First-principles data

At the TASK level, interstitial H near the Si$_{2}$N$_{2}$O/Si(001) interface (distance to interface 2 = 0.1 Å, in a-Si$_{2}$N$_{2}$O, CN(N) = 1 at q = +1, CN(Si) = 1 at q = -1) (remark: one site in one model; shallow levels aren't counted; its depth differs with its charge) shows a preferred charge state for a Fermi level at the Si valence-band edge of 1 e and a q at E$_{F}$ = E$_{CBM}$ of Si of -1 e. According to HISS, interstitial H near the SiO$_{2}$/Si(111) interface (on the a-SiO$_{2}$ side, 0.1 Å from interface 1, bonds to Si: 2 at charge +1, 1 at charge -1) (remark: one site in one model; shallow levels aren't counted; its rebonding leaves an atom further out short of a bond) has a preferred charge state for a Fermi level at the Si valence-band edge of 1 e and a q at E$_{F}$ = E$_{CBM}$ of Si of -1 e. According to r2SCAN, an O vacancy with added F near the interface of HfO$_{2}$/SiO$_{2}$ on Si(001) (located 0.1 Å into the amorphous SiO$_{2}$ film from interface 1, the upper (001) silicon surface) (remark: one site in one model; shallow levels aren't counted) has a preferred charge state for a Fermi level at the Si valence-band edge of 1 e and a q at E$_{F}$ = E$_{CBM}$ of Si of -1 e. According to HISS, interstitial Cl near the Si$_{4}$O$_{5}$N$_{2}$/Si(001) interface (bonded to 1 Si (charge +1) or 1 Si (charge -1), 0.1 Å into Si from interface 2) (remark: one site in one model; shallow levels aren't counted; includes a wider rearrangement of the stack; the defect moves or rebonds away from this site) has a preferred charge state for a Fermi level at the Si valence-band edge of 1 e and a q at E$_{F}$ = E$_{CBM}$ of Si of -1 e. According to TASK, the hydrogen–nitrogen-vacancy complex in the vicinity of the Si(001)–Si$_{3}$N$_{4}$ interface (at a depth of 0.3 Å in amorphous Si$_{3}$N$_{4}$ from interface 1) (remark: one site in one model; shallow levels aren't counted; the passivant doesn't stay bonded at the defect; the defect moves or rebonds away from this site; includes a wider rearrangement of the stack; its depth differs with its charge) has a preferred charge state for a Fermi level at the Si valence-band edge of 2 e and a q at E$_{F}$ = E$_{CBM}$ of Si of 0.00 e. According to HISS, interstitial H near the interface of ZrO2/SiO2 on Si(001) (0.7 Å into the amorphous SiO2 from interface 2, the first interface of SiO2 with ZrO2, bonded to 1 O at charge +1, bonded to 2 Zr at charge -1) (remark: one site in one model; shallow levels aren't counted; its depth differs with its charge) has a preferred charge state for a Fermi level at the Si valence-band edge of 1 e and a q at E$_{F}$ = E$_{CBM}$ of Si of -1 e.